Simulation summary

Compound & Symmetry & System & Theory & Remark & Surface formation energy [J m-2] \\
\hline
(110) ZnLiRbO$_2$ surface & C2/m & 12.7 Å thick layer & r2SCAN+D3(BJ) & - & 1.17 \\
(010) TaYSr$_2$O$_6$ surface & P2$_1$/c & 8.8 Å thick layer & MACE-MPA-0 (machine-learned potential) & - & 1.03 \\
(10$\bar{1}$1) ZrHf$_2$Sc$_2$ surface & R$\bar{3}$m & 8.2 Å thick layer & optB88-vdW & doubtful: it includes the strain energy of another functional's geometry & 1.64 \\
Mn2Ge & P63/mmc & (10-10) surface, 7.1 Å film & HSE06 & doubtful: it includes the strain energy of another functional's geometry & 0.70 \\
TiNbGe & I4/mmm & (001) surface, 14.2 Å film & vdW-DF2 & doubtful: it includes the strain energy of another functional's geometry & 1.30 \\
(11$\bar{2}$0) GaInPSb surface & P3m1 & 4.2 Å thick layer & LDA & - & 0.37 \\
LaAgZn2 & Fm-3m & (110) surface, 12.1 Å film & r²SCAN & - & 0.92 \\
(001) IrCa$_2$Sr surface & Cmcm & 13.8 Å thick layer & PBEsol & - & 0.51 \\
(11$\bar{2}$0) Al$_5$Ga surface & P$\bar{6}$m2 & 8.5 Å thick layer & MS0 & doubtful: it includes the strain energy of another functional's geometry & 0.97 \\
NbW2Mo & Fm-3m & (110) surface, 9.0 Å film & HSEsol+SOC & doubtful: it includes the strain energy of another functional's geometry & 3.52 \\
BiAlO3 & Pcca & (001) surface, 19.6 Å film & MACE-MPA-0 (machine-learned potential) & - & 1.33 \\
(10$\bar{1}$1) Ni$_2$Co$_3$ surface & R$\bar{3}$m & 6.3 Å thick layer & MACE-MPA-0 (machine-learned potential) & - & 2.67 \\